{"compound": "amorphous InGaZnO₄ with 6.9 OH/nm²", "system": "band of the symmetric Si-Cl stretch of Cl bonded to Si (mixed with the Si-Si stretch of Si bonded to three Cl and Si; the highest in wavenumber of 3 such; one mode per cell) at the reacting site before the step O-Si(SiCl3)Cl2* + H2O → O-Si(SiCl3)Cl(OH)* + HCl (earlier: Si2Cl6 binds at O-H and loses Cl as HCl; SiCl3 = trichlorosilyl), 1.2 nm² cell", "method": "r²SCAN+rVV10", "remark": "not checked against measurements; one small patch, and a learned potential made the glass", "per-cell infrared absorption intensity for light polarized normal to the surface [km/mol]": 4.1}
{"compound": "Al-Zr compound Al₃Zr", "space_group": "#139", "system": "unsupported 5.38-nm-thick nanosheet with (001) faces, made, D023 structure, 37 atomic layers, both faces Al-terminated and cut 2.14 Å above the next Al/Zr layer, 300 K, current along [110]", "method": "RPBE on rescaled r²SCAN geometries", "remark": "not checked against measurements", "ballistic conductance per width G/W at -0.2 eV relative to the Fermi level [G₀/nm]": 27.5, "ballistic conductance per width G/W at -0.1 eV relative to the Fermi level [G₀/nm]": 29.5, "ballistic conductance per width G/W at +0.1 eV relative to the Fermi level [G₀/nm]": 31.0, "ballistic conductance per width G/W at +0.2 eV relative to the Fermi level [G₀/nm]": 32.2}
{"compound": "substitutionally Ta-doped Zn₂SnO₄ (P₄₁₂₂) (12.5% of Sn sites, 1.5×10²¹ cm⁻³)", "system": "periodic array of neutral dopants, at the undoped r2SCAN lattice, no spin-orbit coupling", "method": "LAK on r²SCAN geometries", "remark": "not checked against measurements", "impurity potential seen by electrons 1.69 eV from E_C at a crystal momentum transfer of 0.81 Å⁻¹ (rms matrix element × V_cell) [eV Å³]": 41}
{"compound": "transition state of the gas-phase protolysis Hf(N(CH3)2)4 + H2O2 → Hf(N(CH3)2)3(OOH) + HN(CH3)2", "system": "singlet path", "method": "ωB97X-D3(BJ)", "length of the breaking Hf–N bond [angstrom]": 2.21, "breaking-bond Hf-N MBO": 0.65, "length of the breaking H–O bond [angstrom]": 1.21, "breaking-bond H-O MBO": 0.55, "r(Hf–O) for the bond being formed [angstrom]": 2.34, "MBO of the forming Hf–O bond": 0.42}
{"compound": "Cl occupying the oxygen site in amorphous 5:1:6 In-Ga-Zn oxide", "system": "at an O site originally bonded to Ga at 1.82 Å, In at 2.13 Å, In at 2.19 Å", "method": "HISS", "remark": "a learned potential made the glass; not checked against measurements; one site in one model; the ion has left its site, so it's more like an interstitial near a neutral vacancy; includes a lasting rearrangement of the glass", "(+/−) transition level below the conduction band [eV]": -1.00}
{"compound": "clean Pd(111)", "system": "surface Pd atom (bonded to H and 9 Pd; 0.1 Å above the adsorbate-free surface's top heavy atom; one of 2 alike) beside reacted SiHCl3 (split into Cl3Si (on Pd) and H (on Pd)), coverage 0.95 per nm²", "method": "r²SCAN ΔSCF on r²SCAN+rVV10 geometries", "remark": "its lab check passed, but had no case like this; other products may be lower", "Pd 3d5/2 binding energy (referenced to the Fermi level, calibrated to one measured line) [eV]": 335.09, "palladium 3d5/2 core-electron binding energy shift (ΔCEBE) from the same level in the substrate [eV]": 0.00, "Pd 3d5/2 XPS shift due to initial-state effects, measured from the substrate's own peak [eV]": -0.29, "final-state contribution to the Pd 3d5/2 core-level shift relative to the substrate peak [eV]": 0.29}
{"compound": "MoSi2", "space_group": "I4/mmm", "system": "cleavage through a sheet of Zr on Mo sites in the (001) plane, C11b structure, 2.44 Zr per nm² or 1 per 4 primitive cells of the plane, neutral cell, cut between atomic planes 1.33 Å apart, with Si outermost on both sides", "method": "PBEsol on rescaled r²SCAN geometries", "remark": "not checked against measurements", "relaxed ΔW_sep per Zr atom (bulk-to-surface E_seg, negative if embrittling) [eV]": -1.59, "relative change in relaxed cleavage energy compared with the pristine crystal [%]": -11.8, "relaxed work of separation W_sep (both surfaces combined) [J/m2]": 4.65}
{"compound": "B1-phase Al₀.₇₅Sc₀.₂₅N with Mg occupying 8.33% and Si occupying 8.33% of cation sites", "system": "stress-free, one quasi-random Al28Sc12Si4Mg4N48 cell", "method": "r2SCAN meta-GGA", "remark": "the same calculation in HSE06 missed its lab check", "computed VBM–CBM gap (counting any defect levels) [eV]": 2.12}